DFT results

HSE06 predicts that a neutral vacancy on the Zr sublattice (V_Zr) in AlAsZr4 [P4/mcc] (24 atoms per supercell, pure elements as reference) (remark: doubtful: it includes the strain energy of another functional's geometry) has a formation energy of 4.0 eV. PBEsol gives neutral antisite As on the P sublattice (As_P) in AsB2P [Cm] (biaxially strained by +1.2% in the (10-10) plane ({211} in cubic notation), cell of 36 atoms) an average outward displacement of the defect's nearest neighbors of 0.075 Å and a maximum change in position of a host atom of 0.080 Å. EAM (force field) gives the (110) surface of MoFe4 [I4/m] (13.5 Å film) a surface energy of 1.8 J m-2. PBEsol predicts that a neutral vacancy on the Sn sublattice (V_Sn) (site 5 of 5) in AgAu6Sn5 [Pm] (24-site supercell) has an electronic density of states near the Fermi level (within about 0.4 eV) of 0.375 states/eV per atom. PBEsol predicts that Re substituting for Fe in DyFe4Cu3O12 [Im-3] (1 in 8) (remark: doubtful) has a net spin magnetisation per cell of 21.4 μ_B. r2SCAN+D3(BJ) gives an ultrathin sheet of Bi2OS2 [C2/m] (1L) an ionization potential of 5.5 eV. r²SCAN predicts that Al-site Cd (Cd_Al) (site 1 of 2) in ordered In0.75Al0.25As [Pm] (substitution level 1/4) (remark: doubtful) has a substitution energy E_sub of 1.3 eV. HSE06 gives a neutral vacancy on the S sublattice (V_S) (site 2 of 3) in PdS8Ti4 [C2/m] (26 atoms per supercell, pure elements as reference) (remark: doubtful: it includes the strain energy of another functional's geometry) a formation energy of 2.6 eV. PBEsol gives a (100) slab of Ge3LaRu [I4mm] (film 4.4 angstroms in thickness) an electronic density of states near the Fermi level (within about 0.2 eV) of 0.558 states/eV per atom. r²SCAN gives Si-site Sb (Sb_Si) in BaCa2MgO8Si2 [P-3] (substitution level 1/6) a substitution energy E_sub of 7.2 eV. r2SCAN+D3(BJ)-ATM+SOC gives a sheet of TaMoSe4 [Pm] (2 layers) an electronic density of states near the Fermi level (within about 0.2 eV) of 0.490 states/eV per atom. LDA predicts that Nb substituting for W (site 2 of 2) in W3Cr2N5 [P-6m2] (1 in 12) has an electronic density of states near the Fermi level (within about 0.4 eV) of 0.655 states/eV per atom. PBEsol+D3(BJ) gives a (100) slab of ordered Mg0.75Zn0.25O [P4/nmm] (film 4.5 angstroms in thickness) an ionization potential of 3.8 eV. r2SCAN+D3(BJ) predicts that HfS2Se2V [Cm] has a ΔE_f of -1.3 eV/atom. r²SCAN predicts that CuAlSeTe [Cc] has a mean nearest-neighbour (NN) distance of tellurium for a coordination number of 4 of 2.596 Å. HSE06+D3 gives Li2H8AsPC2O6 [P2_1] an energy relative to the composition-weighted average of LiH4PCO3 and LiH4AsCO3 in their P21/c forms of 0.887 meV atom⁻¹.